| Formula | Space group | Case | Theory | Remark | Result |
|---|---|---|---|---|---|
| wurtzite gallium nitride | #186 | substitutional iron impurity at the gallium site (FeGa), charge -1, spin 2, about Cs symmetry, nucleus: Ga with 4 N at 1.90 to 1.97 Å, 3.18 Å from the atom with the most spin | PBEsol on HSE06 geometries | not a gapped ground state in this method | quadrupole coupling eQVzz/h of ⁶⁹Ga -11.6 MHz; net spin on the atom (in its Voronoi cell) 0.008 electrons |
| beta-Ga2O3 | C2/m | vacancy of Ga, charge -1, spin 1, on the Ga site with 4 O at a mean 1.84 Å, about C2h symmetry, nucleus: Ga with 4 O at 1.82 to 1.86 Å, 4.28 Å from the atom with the most spin, mean of 2 alike | HSE06 hybrid DFT | - | quadrupole coupling eQVzz/h of ⁶⁹Ga 15.8 MHz; field-gradient asymmetry η 0.79; net spin on the atom (in its Voronoi cell) 0.000 electrons |